DFT results

When Ti2NiIr2AgAl2 in P-4m2 is calculated with DFT (r2SCAN), the nearest neighbours (Ti–Ir) is 2.62 Å, the nearest neighbours (Ti–Ni) is 2.62 Å, the nearest neighbours (Ir–Al) is 2.63 Å, the nearest neighbours (Ni–Al) is 2.63 Å and the nearest neighbours (Ag–Al) is 2.68 Å.
When K3Na3VBr8 in R-3m is calculated with r²SCAN+U+rVV10, the nearest neighbours (V–Br) is 2.70 Å, the nearest neighbours (Na–Br) is 2.95 Å and the nearest neighbours (K–Br) is 3.20 Å.